Calculated properties

With PET-OMat-S (machine-learned potential), we obtain for Hf2CoNi3Si4 in C222 a lowest ω_opt(Γ) (< 0 if imaginary) of 95.33 cm^-1.